Computed values

Crystal, Case, Functional, Remark, BDE at 0 K [eV]
gas-phase NbO2F fragmenting into NbO2 and atomic fluorine, -, PBE0-D3(BJ)//ωB97X-D3(BJ), not checked against measurements, 5.94
gas-phase NCO fragmenting into CO and atomic nitrogen, parent molecule: the neutral radical of the isocyanato ligand, ωB97M-V//ωB97X-D3(BJ), not checked against measurements, 2.50
gas-phase dissociation SiHEt3 → SiHEt2 + C2H5, -, r2SCAN-D4//ωB97X-D3(BJ), not checked against measurements, 3.35
gas-phase dissociation InF3(thf) → InF3 + THF, thf: tetrahydrofuran, B2GP-PLYP-D3(BJ)//ωB97X-D3(BJ), not checked against measurements, 1.41
the gas-phase dissociation TaCl4(dmae) → TaCl4 + dmae, dmae: 2-dimethylaminoethoxo, r2SCAN-D4//ωB97X-D3(BJ), not checked against measurements, 4.64
gas-phase CHClI fragmenting into CClI and atomic hydrogen, -, CCSD(T)//ωB97X-D3(BJ), not checked against measurements, 3.71
gas-phase dissociation SiH2(tBu) → SiH(tBu) + H, -, ωB97M-V//ωB97X-D3(BJ), not checked against measurements, 2.75
gas-phase SiF(OH)3 fragmenting into Si(OH)3 and atomic fluorine, -, PBE0-D3(BJ)//ωB97X-D3(BJ), not checked against measurements, 6.77
gas-phase dissociation W(NtBu)2 → W(NtBu) + NtBu, -, B2GP-PLYP-D3(BJ)//ωB97X-D3(BJ), not checked against measurements; spin-contaminated, 5.71
the gas-phase dissociation Mo(cod)(CO)2 → Mo(cod)(CO) + CO, "cod: 1,5-cyclooctadiene", B2GP-PLYP-D3(BJ)//ωB97X-D3(BJ), not checked against measurements, 2.06
loss of CH from C2H3 to give CH2 in the gas phase, parent molecule: vinyl radical, r2SCAN-D4//ωB97X-D3(BJ), not checked against measurements, 7.12
gas-phase SOF3 fragmenting into SOF2 and atomic fluorine, -, PBE0-D3(BJ)//ωB97X-D3(BJ), not checked against measurements, 1.09
the gas-phase dissociation SiClBr2 → SiClBr + Br, -, CCSD(T)//ωB97X-D3(BJ), not checked against measurements, 2.09
gas-phase dissociation Hf(NMe2)3(OH) → Hf(NMe2)3 + OH, -, PBE0-D3(BJ)//ωB97X-D3(BJ), not checked against measurements, 5.60
gas-phase dissociation AlMeBr2 → AlBr2 + CH3, -, CCSD(T)//ωB97X-D3(BJ), not checked against measurements, 3.51
gas-phase MnBr2 fragmenting into MnBr and atomic bromine, -, r2SCAN-D4//ωB97X-D3(BJ), not checked against measurements, 3.94
gas-phase InBr2I fragmenting into InBr2 and atomic iodine, -, PBE0-D3(BJ)//ωB97X-D3(BJ), not checked against measurements, 2.57
gas-phase dissociation Ta(NtBu)(NEtMe) → Ta(NtBu) + NEtMe, -, B2GP-PLYP-D3(BJ)//ωB97X-D3(BJ), not checked against measurements, 3.86
the gas-phase dissociation SnHEt3 → SnEt3 + H, -, ωB97M-V//ωB97X-D3(BJ), not checked against measurements, 3.21
gas-phase dissociation Nb(NtBu)H3 → NbH3 + NtBu, -, PBE0-D3(BJ)//ωB97X-D3(BJ), not checked against measurements; a structure keeps a stray imaginary mode, 5.78
gas-phase dissociation InCl(OEt) → InCl + OEt, -, B2GP-PLYP-D3(BJ)//ωB97X-D3(BJ), not checked against measurements; a structure keeps a stray imaginary mode, 1.03
gas-phase dissociation SnCl3(OiPr) → SnCl2(OiPr) + Cl, -, B2GP-PLYP-D3(BJ)//ωB97X-D3(BJ), not checked against measurements, 3.54
gas-phase dissociation SnH2(OMe)2 → SnH2(OMe) + OCH3, -, r2SCAN-D4//ωB97X-D3(BJ), not checked against measurements, 3.07
gas-phase dissociation SnHEt → SnEt + H, -, CCSD(T)//ωB97X-D3(BJ), not checked against measurements, 2.61
loss of GeH3 from Hf(GeH3)Cl3 to give HfCl3 in the gas phase, -, PBE0-D3(BJ)//ωB97X-D3(BJ), not checked against measurements, 2.62
gas-phase TiCl3I fragmenting into TiCl2I and atomic chlorine, -, PBE0-D3(BJ)//ωB97X-D3(BJ), not checked against measurements, 3.80
the gas-phase dissociation ZnEt(iPr) → ZnEt + iPr, -, B2GP-PLYP-D3(BJ)//ωB97X-D3(BJ), not checked against measurements, 2.54
gas-phase dissociation IrCp(CO)(PF3) → IrCp(PF3) + CO, -, B2GP-PLYP-D3(BJ)//ωB97X-D3(BJ), not checked against measurements; a ground state's spin is unsure, 3.36
loss of CO from Co(SiCl3)(CO) to give Co(SiCl3) in the gas phase, -, PBE0-D3(BJ)//ωB97X-D3(BJ), not checked against measurements, 1.50
gas-phase MoO2Br2 fragmenting into MoO2Br and atomic bromine, -, B2GP-PLYP-D3(BJ)//ωB97X-D3(BJ), not checked against measurements, 3.82
gas-phase RuO2Br fragmenting into RuO2 and atomic bromine, -, B2GP-PLYP-D3(BJ)//ωB97X-D3(BJ), not checked against measurements, 2.98
gas-phase SOBr fragmenting into SBr and atomic oxygen, -, B2GP-PLYP-D3(BJ)//ωB97X-D3(BJ), not checked against measurements, 4.58